According to rVV10, ordered Ba0.5Sr0.5Ge2Sb2 (P2/m, monoclinic) has a ΔEf of -0.32 eV per atom.
According to PET-MAD-S 1.6 (machine-learned potential), MoZn (P21/m, monoclinic) has a ΔEf of 0.01 eV per atom.
At the PET-OMat-S (machine-learned potential) level, Sr9PN5 (Cm, monoclinic) shows a ΔEf of -0.58 eV per atom.
According to mBEEF, Pb4Sn2SeTe5 (P3m1) has a ΔEf of -0.37 eV per atom.
At the SevenNet-l3i5 (machine-learned potential) level, CrRu2Si (R-3m) shows a ΔEf of -0.44 eV per atom.
According to DFT (LDA), KAuC2 (P4/mmm) has a ΔEf of 0.37 eV per atom.
At the rVV10 level, Mg2CuI6 (C2/m, monoclinic) shows a ΔEf of -1.05 eV per atom.
At the DFT-r2SCAN level, A15 Ta3Ge (Pm-3n) shows a ΔEf of -0.19 eV per atom.
According to DFT-HSE06, Zr2RuZn (P4/mmm) has a ΔEf of -0.55 eV per atom.
At the DFT-r2SCAN level, InAl4Sb4P (Cm) shows a ΔEf of -0.31 eV per atom.
At the RPA@PBEsol level, NbCo2Zn (Fm-3m, cubic) (remark: doubtful: it includes the strain energy of another functional's geometry) shows a ΔEf of -0.15 eV per atom.
According to PET-OMAD-S (machine-learned potential), ScHfN (P3m1, trigonal) has a ΔEf of -1.41 eV per atom.
According to DFT-PBEsol, ordered Sc0.5In0.25Al0.25N (P4mm, tetragonal) has a ΔEf of -1.24 eV per atom.
According to DFT-PBEsol, ordered Ca2N2Se0.5S0.5 (C2, monoclinic) has a ΔEf of -1.15 eV per atom.
At the r2SCAN+D4 level, AsP3O4F4 (P1, triclinic) shows a ΔEf of -1.95 eV per atom.
According to mBEEF, Fe3Ni5 (P2/m, monoclinic) (remark: doubtful: it includes the strain energy of another functional's geometry) has a ΔEf of -0.10 eV per atom.
At the DFT-r2SCAN level, SrNiAuCd (R3m, rhombohedral) shows a ΔEf of -0.30 eV per atom.
At the BLYP level, AgTlGeH6 (P312, trigonal) shows a ΔEf of 0.39 eV per atom.
According to DFT-HSE06, MgNbOsGa (F-43m, cubic) has a ΔEf of -0.34 eV per atom.
At the DFT-HSE06 level, SrCaPdGa (Amm2, orthorhombic) (remark: doubtful: it includes the strain energy of another functional's geometry) shows a ΔEf of -0.59 eV per atom.
According to PBEsol+D4+SOC, B4PAsSb2 (Pmm2, orthorhombic) has a ΔEf of 0.15 eV per atom.
At the DFT-r2SCAN level, VGaF6 (R-3, rhombohedral) shows a ΔEf of -3.09 eV per atom.
According to SCAN+rVV10, Ti2AuAgAl2 (P-6m2, hexagonal) has a ΔEf of -0.51 eV per atom.
According to MS-B86bl, ordered Sn0.25Ge0.625Si0.125 (R3m, rhombohedral) (remark: doubtful: it includes the strain energy of another functional's geometry) has a ΔEf of 0.12 eV per atom.